DFT results

| Compound | Symmetry | System | Method | Remark | Result |
|---|---|---|---|---|---|
| EuB6 | Pm-3m | Sr substituting for Eu, 1 in 4 | r2SCAN | doubtful: it includes the strain energy of another functional's geometry | energy of substitution 0.23 eV |
| PtNiSiGe | P4mm | - | PBEsol | - | mean atomic volume 13.6 Å^3/atom |